Simulation summary

r²SCAN run on Ti2NbO6 in P-31m finished: formation enthalpy = -3.1 eV per atom
HSE06 run on ilmenite-type CaSnO₃ (remark: or more) finished: min[E_CB2(k) − E_CB1(k)] for k near the CBM (HSE06) = 3 eV
HSE06+D3 run on Ra₃Sc₂O₅I₂ in I4/mmm, No. 139 finished: magnetic moment = 0.0 μ_B/atom
r2SCAN+U run on Ca3Ti5O12 in R-3c finished: bulk modulus = 123 GPa